Simulation summary

According to r²SCAN+rVV10, HoSb (space group Fm-3m) has a formation energy of -1.37 eV/atom.
According to r²SCAN, Cr4RuPt (space group F-43m) has a formation energy of 0.12 eV/atom.
At the r²SCAN level, Cr6CoRh5 (space group Immm) shows a formation energy of -0.08 eV/atom.
According to r²SCAN+rVV10, Bi(NO3)3 (space group P2_1/c) has a formation energy of -0.54 eV/atom.
According to r²SCAN+U+rVV10, TlAgMn2Br6 (space group C2/c) has a formation energy of -0.94 eV/atom.
According to r²SCAN, Ir2NiGa (space group Fm-3m) has a formation energy of -0.21 eV/atom.
At the r²SCAN level, LaCu9Al4 (space group I4/mcm) shows a formation energy of -0.32 eV/atom.
According to r²SCAN+rVV10, LiAg2NbSe4 (space group P-42m) has a formation energy of -0.67 eV/atom.
According to r²SCAN+rVV10, K2AuSbBr6 (space group P1) has a formation energy of -1.05 eV/atom.
According to r²SCAN, FePd6Au5 (space group Cmmm) has a formation energy of -0.12 eV/atom.
According to r²SCAN+U, TiF3 (space group Cmmm) has a formation energy of -3.66 eV/atom. As measured, TiF3 (R-3c) has a formation enthalpy of -1435 kJ/mol (298 K).
At the r²SCAN+rVV10 level, BiSc6Te5 (space group C2/m) shows a formation energy of -1.22 eV/atom.